Computed values

formula, space group, functional, refractive index n at 589 nm with electron-hole interaction
InAlB₂N₄, "Pm, No. 6", G0W0+BSE, 2.350